Calculated properties

Task: estimate the rev-vdW-DF2 result for ordered Hf0.25Zr0.25Ti0.5Se0.5Te1.5 (Pm, #6) ((2,2) superlattice).
Answer: energy of formation -0.89 eV/atom

Task: estimate the HSE06 hybrid DFT result for CuAl2-type Mo2B.
Answer: energy of formation -0.34 eV/atom
Experimentally, it has a formation enthalpy of -25.5 kcal/mol (298 K).

Q: What does PET-MAD-S 1.6+D3(BJ) (machine-learned potential) give for RbBrF (I4/mmm, #139)?
A: The elastic constant C44 is 4.84 GPa, the Poisson's ratio (Hill average) is 0.320, the longitudinal speed of sound in a polycrystal is 3.114 km/s, the transverse speed of sound in a polycrystal is 1.602 km/s and the elastic Debye temperature is 180.0 K.

Q: What does B1WC give for wurtzite MgSe (P6_3mc, #186)?
A: The volume is 25.9 Å³/atom.

Q: What does vdW-DF2 give for Rh2Ti (C2/m, #12)?
A: The density of states within about 0.4 eV of the Fermi level is 0.771 states/eV per atom.

Q: What does PET-MAD-S 1.6 (machine-learned potential) give for Sn8AuPd (P2/c, #13) ((2,2) superlattice)?
A: The bulk modulus is 55 GPa.

Q: What does MACE-MPA-0 (machine-learned potential) give for PtCoMg4Ba2 (C2/m, #12) ((2,2) superlattice)?
A: The shear modulus (Hill average) is 22.17 GPa, the Young's modulus (Hill average) is 54.78 GPa, the Poisson's ratio (Hill average) is 0.235, the longitudinal speed of sound in a polycrystal is 3.641 km/s, the transverse speed of sound in a polycrystal is 2.142 km/s and the elastic Debye temperature is 235.9 K.

Q: What does EAM (force field) give for Al3CuCo2 (Cmmm, #65)?
A: The highest zone-centre vibration of the computed cell is 329.2 cm⁻¹.